Crystal, Symmetry, Case, Functional, Remark, Surface energy per unit area [J/m2]
Mg3BN3 (1 1 0) surface, No. 123, 10.9-Å-thick slab, GGA-PBEsol, -, 0.80
Ni2WTi3 (1 0 1) surface, No. 123, 11.7-Å-thick slab, PET-OMat-S (machine-learned potential), -, 2.44
Bi2PdCa6 (10-10) surface, No. 189, 21.7-Å-thick slab, optB88-vdW, doubtful: it includes the strain energy of another functional's geometry, 0.62
Au3Ag4Sn2, C2/m, "(001) surface, 16.7 Å film", HSE, doubtful: it includes the strain energy of another functional's geometry, 0.88
Ru3Zr2Hf (10-10) surface, No. 164, 7.9-Å-thick slab, WC, doubtful: it includes the strain energy of another functional's geometry, 2.71
CuAuZr (1 0 0) surface, No. 107, 6.8-Å-thick slab, r²SCAN, -, 1.93
Zn2MgSe2Te (0 1 0) surface, No. 8, 8.3-Å-thick slab, MACE-MPA-0 (machine-learned potential), -, 0.29
Cu2SiTe3 (0 1 0) surface, No. 43, 18.7-Å-thick slab, PET-OMat-S+D3(BJ) (machine-learned potential), -, 0.56
SrAsH (1 1 0) surface, No. 11, 15.8-Å-thick slab, BEEF-vdW, doubtful: it includes the strain energy of another functional's geometry, 0.36
Ni2AgCuIn8, P422, "(110) surface, 13.9 Å film", MACE-MPA-0 (machine-learned potential), -, 0.53
BiSrLi (1 0 0) surface, No. 62, 8.1-Å-thick slab, HSE, "doubtful: the cells may differ in a second way, such as a distortion that only some of them made, so their differences needn't come from the stated change", 0.74
AcHO2, P21/m, "(100) surface, 17.3 Å film", LDA, doubtful: it includes the strain energy of another functional's geometry, 0.63